First-principles data

Co1 Hf2 P4 Sr1 (space group No. 12)
functional: DFT-r2SCAN
largest atom-resolved magnetic moment: 1.35 μ_B
saturation magnetization: 0.00 T
unsigned degree of spin polarisation at E_F: 0.00 %
E(lowest non-FM order) − E(FM): -48 meV per magnetic atom

Cu2 Mn4 N1 Pt2 (space group No. 123)
functional: DFT-r2SCAN
theoretical density: 10.76 g/cc
E_compound − E_competing phases: 50 meV/atom
cohesive energy of the solid: 4.58 eV per atom
DOS at the Fermi level: 0.35 per eV per atom

copper metasilicate (space group No. 15)
functional: r2SCAN+U
ΔE_f: -2.11 eV per atom

TaMn (space group Pm-3m)
functional: DFT-PBEsol
ΔE_f: -0.24 eV per atom

Bi7 Co1 Sc1 (space group No. 12)
functional: r2SCAN+rVV10
average volume per atom: 30.2 Å3/atom

MgSi5 (space group Cm)
functional: DFT-r2SCAN
theoretical density: 2.30 g/cc
E_compound − E_competing phases: 65 meV/atom
cohesive energy of the solid: 4.16 eV per atom
DOS at the Fermi level: 0.04 per eV per atom

P2 Sc1 W1 (space group No. 194)
functional: r2SCAN+rVV10
ΔE_f: -0.77 eV per atom

Zn3PtO5 (space group Pmma)
functional: DFT-r2SCAN
magnetic moment: 0.00 Bohr magnetons per atom

orthorhombic perovskite ScVO₃
functional: r2SCANh
calculated smallest direct gap: 1.95 eV
theoretical density: 4.67 g/cc
E_compound − E_competing phases: 36 meV/atom

Ga1 Gd1 Mn1 O6 Sr1 (space group No. 4)
functional: r2SCAN+U
average volume per atom: 11.1 Å3/atom

Co1 Lu1 (space group No. 141)
functional: DFT-r2SCAN
average volume per atom: 19.0 Å3/atom

V2O5 (space group C2/m)
functional: the RPA on two polymorphs
RPA correction to the energy relative to the starting structure: 0.0 meV/atom
RPA energy relative to the starting structure: 0.0 meV/atom
extra stabilisation relative to the starting phase due to the random phase approximation: 0.0 meV/atom

Sc4 Se5 (space group No. 87)
functional: r2SCAN+rVV10
magnetic moment: 0.00 Bohr magnetons per atom

Ni7 O8 (space group No. 225)
functional: DFT-HSE06
largest atom-resolved magnetic moment: 1.68 μ_B
saturation magnetization: 0.00 T
E(lowest non-FM order) − E(FM): -101 meV per magnetic atom

Fe2 Mg5 O8 (space group No. 164)
functional: DFT-HSE06
average volume per atom: 10.5 Å3/atom

Hf3 N5 Sc1 (space group No. 63)
functional: DFT-r2SCAN
theoretical density: 10.17 g/cc
cohesive energy of the solid: 7.15 eV per atom

Pt3 V1 (space group No. 221)
functional: DFT-r2SCAN
bulk modulus B: 251 GPa

crocoite (lead chromate), light: 405, lifetime: 1, gap: HSE06, bands: semilocal
functional: a photovoltaic cell's simulation (drift-diffusion, with HSE06's gap and AMSET on r2SCAN's bands)
laser power converter efficiency at a wavelength of 405 nm: 56.1 %
Voc (405 nm laser): 2.33 V
short-circuit current density J_sc normalized to laser irradiance at 405 nm: 290 mA/W
fill factor (FF) under a 405 nm laser: 83 %

LaCrN2 (space group P4/mmm)
functional: the learned potential PET-OMATPES, at its own relaxed structure and not DFT's
mean atomic volume of the MLFF-optimized structure: 13.30 Å3/atom
E_f (MLIP energies, MLIP-relaxed geometries): -1.125 eV per atom
formation energy with respect to competing phases, with relaxations and energies from the same ML interatomic potential: 87 meV/atom

Cs2KOsO6 (space group Pmm2), no spin
functional: DFT-r2SCAN
ΔE_f: -1.45 eV per atom

As3 Sc4 (space group No. 139)
functional: r2SCAN+rVV10
theoretical density: 4.76 g/cc
E_compound − E_competing phases: 36 meV/atom
cohesive energy of the solid: 5.10 eV per atom
DOS at the Fermi level: 0.38 per eV per atom

Ba2Cu5O10 (space group P2/m)
functional: DFT-r2SCAN
ΔE_f: -1.19 eV per atom

Nb2SeS2 (space group P6322)
functional: r2SCAN+rVV10
magnetic moment: 0.00 Bohr magnetons per atom

Ge1 Sc2 Se5 (space group No. 2)
functional: r2SCAN+rVV10
calculated electronic band gap: 0.35 eV

Ag2TaSbO6 (space group Pmn21)
functional: r2SCAN+rVV10
magnetic moment: 0.00 Bohr magnetons per atom

O1 Ti4 (space group No. 64)
functional: DFT-r2SCAN
average volume per atom: 14.4 Å3/atom

Co1 Zn1 (space group No. 187)
functional: DFT-r2SCAN
E(lowest non-FM order) − E(FM): 13 meV per magnetic atom

Cd1 Mn1 O3 (space group No. 62)
functional: r2SCAN+U
bulk modulus B: 198 GPa

Cu3 Si3 Ti1 (space group No. 63)
functional: DFT-r2SCAN
theoretical density: 6.01 g/cc
E_compound − E_competing phases: 59 meV/atom
cohesive energy of the solid: 4.56 eV per atom
DOS at the Fermi level: 0.29 per eV per atom

Fe1 Si1 Ta4 (space group No. 124)
functional: DFT-r2SCAN
average volume per atom: 16.0 Å3/atom

Co2 Pd7 Te6 (space group No. 5)
functional: DFT-r2SCAN
largest atom-resolved magnetic moment: 1.59 μ_B
saturation magnetization: 0.00 T
unsigned degree of spin polarisation at E_F: 0.00 %
E(lowest non-FM order) − E(FM): -8 meV per magnetic atom

Mg1 O2 V1 (space group No. 141)
functional: r2SCANh
magnetic moment: 0.00 Bohr magnetons per atom